DFT results

Ta6WFe6 in R-3m, (0001) surface by r2SCAN meta-GGA (remark: on the Ta side of (0001), next to Ta and W) -> r2SCAN dissociative adsorption energy of CH$_4$ (adjacent fragments) -0.92 eV